Calculated properties

[DFT-PBE] Ti4Ni4Ge2PtSi (#6): heat of formation = -0.66 eV/atom
[PW91] Li (lithium metal), (0001) thin film, ≈10 Å thick, Li → Au substitution at the outermost Li sites: density of states within about 0.2 eV of the Fermi energy = 0.338 states/eV per atom